With r2SCAN+U, we obtain for tetragonal CaFeLaO4 in #107 a volume of 13.1 Å³/atom. Calculations on monoclinic Hf3In2O9 in #5 with r2SCAN+U yield a formation energy of -3.11 eV/atom. With PBE0, we obtain for melilite-type Ge2MgO7Sr2 a volume of 14.9 Å³/atom. With DFT (r2SCAN), we obtain for tetragonal Al4FeHfIn in #123 a bulk modulus of 104 GPa. With DFT (r2SCAN), we obtain for PuMn2Ge2 in I4/mmm a density of 8.95 g/cm³, an energy above competing phases of -93 meV/atom, a cohesive energy of 4.01 eV/atom and a states at Fermi level of 0.45 per eV per atom. Calculations on monoclinic BaLu3N5Zr in #11 with DFT (r2SCAN) yield a shear modulus of 105 GPa and a Young's modulus of 258 GPa. With PBE against the same mixture, we obtain for trigonal Au3KSe2 in #164 (compare: mixture) an energy in PBE above the mixture of its competing phases of -34 meV per atom. Calculations on monoclinic AsCoCrO5 in #15 with r2SCAN+U yield a density of 4.76 g/cm³.